Calculated properties

* a single Rh adatom at a close-packed step of Rh(100): transition-state theory on PBEsol (remark: the same calculation in r2SCAN+rVV10 missed its lab check on barriers) Γ_edge per path for hops along the step foot at 25 °C 0.12 s⁻¹, Γ_edge per path for hops along the step foot at 100 °C 65 s⁻¹, Γ_edge per path for hops along the step foot at 250 °C 86000 s⁻¹, Γ_edge per path for hops along the step foot at 400 °C 4.6e+06 s⁻¹
* Cu adatom at a close-packed step on Cu(100) with Ni at alternate step-edge sites: transition-state theory on r²SCAN+rVV10 (remark: this method missed its lab check on barriers; the added element's arrangement is assumed) Γ_edge per path for hops along the step foot at 25 °C 750000 s⁻¹, Γ_edge per path for hops along the step foot at 100 °C 1.7e+07 s⁻¹, Γ_edge per path for hops along the step foot at 250 °C 5.7e+08 s⁻¹, Γ_edge per path for hops along the step foot at 400 °C 4.1e+09 s⁻¹
* a single Ir adatom at an A step (with a square microfacet), with In in every second site of its edge, of Ir(111): transition-state theory on r²SCAN+rVV10 (remark: this method missed its lab check on barriers; the adatom is metastable, as it's lower once it enters or rearranges the surface; the added element's arrangement is assumed) Γ_edge per path for hops along the step foot at 25 °C 4e-09 s⁻¹, Γ_edge per path for hops along the step foot at 100 °C 6.6e-05 s⁻¹, Γ_edge per path for hops along the step foot at 250 °C 4.3 s⁻¹, Γ_edge per path for hops along the step foot at 400 °C 2000 s⁻¹
* homoepitaxial Ru adatom at the A step of Ru(0001) (square microfacet, Al in every third edge site): transition-state theory on r²SCAN+rVV10 with PBEsol's prefactor (remark: this method missed its lab check on barriers; the slab's magnetism may be an artefact; the added element's arrangement is assumed) Γ_edge per path for hops along the step foot at 25 °C 2.1e-09 s⁻¹, Γ_edge per path for hops along the step foot at 100 °C 4.3e-05 s⁻¹, Γ_edge per path for hops along the step foot at 250 °C 3.4 s⁻¹, Γ_edge per path for hops along the step foot at 400 °C 1800 s⁻¹